* Pt3RuSr2Ge4 in No. 115, gold replacing platinum (4-fold site), 1 of 9 replaced: SOGGA11 DOS within ~0.4 eV of E_F 0.447 states/eV per atom
* KSnFBr2 in P21/m, sheet, 1 layer: DFT (LDA) (remark: doubtful: it includes the strain energy of another functional's geometry) heat of formation -1.83 eV atom⁻¹